DFT results

GaAl2P2As (P3m1), -1% uniaxial strain along [11-20] / HSE06 / theoretical Eg (direct): 2.525 eV
NbRu5Si4 (P4/mmm) / r²SCAN (remark: doubtful) / N(E) within ~0.2 eV of EF: 0.318 states/eV per atom